Simulation summary

We ran PBEsol+SOC on TiV3N4 (Pm-3m) (remark: doubtful: it includes the strain energy of another functional's geometry) and found that its energy relative to the composition-weighted average of TiN and VN in their Fm-3m forms is 3.913 meV/atom.

We ran LDA on the (111) surface of Ni3Sb (Pm-3m) (4.2 Å film) (remark: doubtful: it includes the strain energy of another functional's geometry) and found that its surface energy per unit area is 1.51 J m-2.

We ran SevenNet-0 (machine-learned potential) on the YScAsTe (11-20) surface (No. 160) (film thickness 6.0 Å) and found that its surface energy per unit area is 0.78 J m-2.

When a neutral Ni-on-Pt antisite (next to 3 In, 4 La, 1 Ni and 3 Pt) in La2Pt3NiIn2 (P3m1) (32-atom cell) is calculated with HSE12s, the DOS within ~0.4 eV of EF is 0.436 states/eV per atom.

When CsKMnCl4Br2 (No. 119) is calculated with PBEsol, the heat of formation is -1.43 eV/atom.

We ran PET-OMat-S (machine-learned potential) on a neutral sulfur vacancy (V_{S}) (next to 5 Ba and 1 Sn) in Ba3SnS4 (No. 25) (pure-element reservoirs, 32-atom supercell) and found that its E_f is 3.48 eV.

We ran r²SCAN on the (010) surface of Sn2GeSi (P21/m) (4.3 Å film, hydrogen-capped) and found that its E_vac − E_CBM is 3.07 eV.

We ran HSE06 on the Sc3SbSe2 (010) surface (No. 15) (film thickness 5.9 Å) and found that its calculated bandgap is 0.00 eV.

We ran SevenNet-l3i5+D3(BJ) (machine-learned potential) on oxygen-site fluorine (F_{O}) (next to 2 Al, 1 Mg and 1 Zn) in ordered Mg0.5Zn0.5Al2O4 (No. 160) (1 of 16 replaced) and found that its energy of substitution is 1.75 eV.

We ran PBEsol on the BaBePH (11-20) surface (No. 156) (film thickness 13.9 Å) and found that its E_vac − E_CBM is 2.42 eV.

When the LiAuS2 (100) surface (No. 12) (film thickness 16.8 Å) is calculated with HSE06, the height difference between the highest and lowest nuclei in the film is 15.17 Å.

When a neutral molybdenum vacancy (V_{Mo}) (site 1 of 2) in ordered Hf0.5Ti0.5MoN (No. 6) (pure-element reservoirs, 24-atom supercell) is calculated with HSE06 (remark: doubtful: it includes the strain energy of another functional's geometry), the E_f is 2.34 eV.

When a neutral P vacancy (site 1 of 3) in Ga7P3AsSb3 (P1) (42-atom cell) is calculated with r²SCAN, the average outward displacement of the defect's nearest neighbors is -0.129 Å and the largest host-atom relaxation distance is 0.606 Å.

When a two-dimensional structure of TaMoSe4 is calculated with HSE06, the E_vac − EF is 5.64 eV.

When germanium-site aluminum (Al_{Ge}) (site 6 of 8) in Ge4Si3 (No. 8) (1 of 24 replaced) is calculated with HSE06 (remark: doubtful: it includes the strain energy of another functional's geometry), the energy of substitution is 0.70 eV.

We ran HSE06 on a neutral zinc vacancy (V_{Zn}) (next to 3 S and 1 Se) in ordered ZnS0.4Se0.2Te0.4 (No. 160) (pure-element reservoirs, 40-atom supercell) (remark: doubtful: it includes the strain energy of another functional's geometry) and found that its E_f is 4.14 eV.